Simulation summary

GeSbSe3 (R-3), on the lattice of SiSbSe3
functional: SevenNet-0+D3(BJ) (machine-learned potential)
remark: without LO-TO splitting
highest optical phonon frequency at Γ: 261 cm^-1

Hg₂GeSiAs₄ (I4̄, no. 82), -2% [001] uniaxial strain
functional: r2SCAN meta-GGA
remark: without LO-TO splitting
highest optical phonon frequency at Γ: 371 cm^-1

VS (P-6m2)
functional: r2SCAN meta-GGA
remark: without LO-TO splitting
highest optical phonon frequency at Γ: 408 cm^-1

HfOs4Pt (F-43m)
functional: r2SCAN meta-GGA
remark: without LO-TO splitting
highest optical phonon frequency at Γ: 257 cm^-1